Calculated properties

Crystal, Symmetry, Case, Method, Remark, Result
Pb3MgSe2Te2, R3m, -, PBEsol, -, calculated band gap 0.4 eV
Li2TiTeO6, Fm-3m, -, mBEEF, -, onset of strong absorption (10 per μm) 3.655 eV; reflectance at 589 nm 14.23 %; refractive index at 589 nm 2.212; extinction coefficient at 589 nm 0.000; refractive index at 193 nm 1.669; extinction coefficient at 193 nm 0.773
NbVPd2, P4/mmm, -, optB88-vdW, doubtful, mean Fermi velocity 3.819 10⁵ m/s
ordered Cs0.5K1.5Te, P-4m2, -, PBEsol, -, volume 48 Å³/atom
CaSbS2Br, C2/m, -, r2SCAN+D3(BJ), -, lattice constant a 13.32 Å; lattice constant b 3.975 Å; lattice constant c 10.03 Å; density 3.829 g/cm³; mean distance to the nearest neighbour 2.644 Å; β of the conventional cell 91.01 °
InPbTe, R-3m, -, r2SCAN+rVV10, -, density 6.623 g/cm³; mean distance to the nearest neighbour 2.878 Å; lattice constant a 4.516 Å; lattice constant c 38.30 Å; mean distance from the Pb site to its 4 nearest neighbours 2.886 Å
ZrGe5Ta2C2, I4/mmm, -, HSE06, -, energy of formation 0.9 eV/atom
W4Rh, I4/m, -, PBEsol, without LO-TO splitting, top optical phonon 195 cm-1
RbYIn2Br6, R3, -, PBEsol, -, density 3.846 g/cm³; mean distance to the nearest neighbour 2.919 Å; lattice constant a 8.027 Å; lattice constant c 20.50 Å; mean distance from the Br site to its first shell of neighbours 2.786 Å
NbHfC, P3m1, using the NbWC cell parameters, r2SCAN, -, "resistivity times mean free path, ρλ (in the basal plane) 7.999 10⁻¹⁶ Ω m²; resistivity times mean free path, ρλ (along c) 10.53 10⁻¹⁶ Ω m²"
TaTi4C5, I4/m, -, HSE06, -, density of states within about 0.2 eV of the Fermi level 0.154 states/eV per atom
ScRh2NiB, P4/mmm, -, WC, -, lowest optical phonon at the zone centre (negative if imaginary) 115.0 cm⁻¹
AgCu2Sn2, P-6m2, -, r2SCAN+rVV10, -, volume 19 Å³/atom
Sc2RhNi, P4/mmm, -, PBEsol, -, lattice constant a 3.149 Å; lattice constant c 6.341 Å; density 6.643 g/cm³; mean distance to the nearest neighbour 2.725 Å
HfZr2Rh6Ga3, Immm, under an applied pressure of 2.5 GPa, HSE06, -, calculated band gap 0.0 eV
NaCaInF6, P3, -, vdW-DF-cx, -, mean electron mass 0.60 m_e